DFT results

With r²SCAN, we obtain for CaPd2Ge2 (I4/mmm) (-1.5% biaxial strain in the (001) plane) a density of states within about 0.2 eV of the Fermi energy of 0.507 states/eV per atom and a mean in-plane stress (negative in compression) of -1.664 GPa.
Calculations on Sn2PbSi5 (Cmm2) with rSCAN yield a density of states within about 0.2 eV of the Fermi energy of 0.046 states/eV per atom.
Calculations on Lu2Sc2Si3 (P-6m2) with WC yield a density of states within about 0.2 eV of the Fermi energy of 0.722 states/eV per atom.
Calculations on TaNbCo6 (P4/mmm) (at 8 GPa) with r²SCAN yield a density of states within about 0.2 eV of the Fermi energy of 0.833 states/eV per atom.
With PBE, we obtain for HfNbO4 (P-4m2) (+2% uniaxial strain along [001], other dimensions held) a density of states within about 0.2 eV of the Fermi energy of 0.652 states/eV per atom.
With PBEsol, we obtain for Ti4CrFe2Pt (R3m) (on the lattice of Ti4CrFe2Ni) (remark: doubtful) a density of states within about 0.2 eV of the Fermi energy of 0.339 states/eV per atom.
Calculations on Sc2Hf3C4P (R3m) with PBE yield a density of states within about 0.2 eV of the Fermi energy of 0.262 states/eV per atom.
Calculations on calcium trisulfide (CaS3) (Pmm2) (at 1 GPa) with optB86b-vdW (remark: doubtful) yield a density of states within about 0.2 eV of the Fermi energy of 0.162 states/eV per atom.